First-principles data

Task: estimate the r2SCAN+rVV10 result for La6GeSb2S3 (C2/m).
Answer: S 3p PDOS at E_F (states/eV/S atom) 0.048

Task: estimate the DFT (r2SCAN) result for the Rh-Pt-Cu compound RhPt4Cu5 (P-1).
Answer: Rh 4d PDOS at E_F (states/eV/Rh atom) 1.46, Pt 5d PDOS at E_F (states/eV/Pt atom) 0.67 and Cu 3d PDOS at E_F (states/eV/Cu atom) 0.22

Q: What does DFT (r2SCAN) give for the molybdenum platinum germanide MoPt2Ge3 (Pmc21)?
A: The Mo 4d PDOS at E_F (states/eV/Mo atom) is 0.51, the Pt 5d PDOS at E_F (states/eV/Pt atom) is 0.14, the Ge 4s PDOS at E_F (states/eV/Ge atom) is 0.030 and the Ge 4p PDOS at E_F (states/eV/Ge atom) is 0.11.

Q: What does DFT (r2SCAN) give for ZrPSe (Immm)?
A: The Zr 4d PDOS at E_F (states/eV/Zr atom) is 0.18, the P 3p PDOS at E_F (states/eV/P atom) is 0.12 and the Se 4p PDOS at E_F (states/eV/Se atom) is 0.058.

Q: What does r2SCAN+rVV10 give for the manganese rhodium telluride MnRhTe4 (P2/m)?
A: The Mn 3d PDOS at E_F (states/eV/Mn atom) is 0.16, the Rh 4d PDOS at E_F (states/eV/Rh atom) is 0.28, the Te 5s PDOS at E_F (states/eV/Te atom) is 0.009 and the Te 5p PDOS at E_F (states/eV/Te atom) is 0.39.

Task: estimate the DFT (r2SCAN) result for MgMnNiRh (F-43m).
Answer: Mn 3d PDOS at E_F (states/eV/Mn atom) 0.35, Ni 3d PDOS at E_F (states/eV/Ni atom) 0.25 and Rh 4d PDOS at E_F (states/eV/Rh atom) 0.31

Task: estimate the DFT (r2SCAN) result for the rubidium aluminum silicide RbAlSi (P4/nmm).
Answer: Al 3p PDOS at E_F (states/eV/Al atom) 0.052 and Si 3p PDOS at E_F (states/eV/Si atom) 0.32

Q: What does DFT (r2SCAN) give for SrCaAgSn (F-43m)?
A: The Sr 4d PDOS at E_F (states/eV/Sr atom) is 0.50, the Ca 3d PDOS at E_F (states/eV/Ca atom) is 0.44, the Ag 4d PDOS at E_F (states/eV/Ag atom) is 0.046, the Sn 5s PDOS at E_F (states/eV/Sn atom) is 0.014 and the Sn 5p PDOS at E_F (states/eV/Sn atom) is 0.85.

Q: What does DFT (r2SCAN) give for the La-Ru-Ir-Pd compound La8RuIr2Pd (P2/m)?
A: The La 5d PDOS at E_F (states/eV/La atom) is 0.93, the La 4f PDOS at E_F (states/eV/La atom) is 0.088, the Ru 4d PDOS at E_F (states/eV/Ru atom) is 0.19, the Ir 5d PDOS at E_F (states/eV/Ir atom) is 0.11 and the Pd 4d PDOS at E_F (states/eV/Pd atom) is 0.080.

Task: estimate the DFT (r2SCAN) result for Zr5Ge2Bi2 (Cmce).
Answer: Zr 4d PDOS at E_F (states/eV/Zr atom) 0.92, Ge 4s PDOS at E_F (states/eV/Ge atom) 0.014, Ge 4p PDOS at E_F (states/eV/Ge atom) 0.13, Bi 6s PDOS at E_F (states/eV/Bi atom) 0.013 and Bi 6p PDOS at E_F (states/eV/Bi atom) 0.15

Q: What does DFT (r2SCAN) give for SrLa5In4 (P4/mmm)?
A: The Sr 4d PDOS at E_F (states/eV/Sr atom) is 0.38, the La 5d PDOS at E_F (states/eV/La atom) is 0.55, the La 4f PDOS at E_F (states/eV/La atom) is 0.061, the In 5s PDOS at E_F (states/eV/In atom) is 0.041 and the In 5p PDOS at E_F (states/eV/In atom) is 0.20.

Q: What does DFT (r2SCAN) give for the tantalum aluminum boride Ta5Al3B (P63/mcm)?
A: The Ta 5d PDOS at E_F (states/eV/Ta atom) is 0.35, the Al 3p PDOS at E_F (states/eV/Al atom) is 0.068 and the B 2p PDOS at E_F (states/eV/B atom) is 0.083.